First-principles data

Q: What does r2SCAN meta-GGA give for BaSr2Cu2Sc2O5Se2 (I4/mmm)?
A: The volume is 16 A^3/atom.

Q: What does r2SCAN+U+rVV10 give for Co5O8 (P-3m1) (remark: the magnetic order is undecided)?
A: The maximum local magnetic moment is 2.44 μB, the saturation magnetization is 0.03 T and the energy advantage of parallel spin alignment over the best alternative arrangement is -17 meV per magnetic atom.

Q: What does r2SCAN+rVV10 give for ScGa2As2Te2 (P-3m1)?
A: The bulk modulus B is 33 GPa.

Task: estimate the the study of doping limits (r2SCAN, against HSE06's band edges) result for BaSnTeSe (P4/nmm).
Answer: p-type Fermi-level pinning energy above the valence-band maximum -0.36 eV and n-type doping limit (E_CBM − E_F) 0.45 eV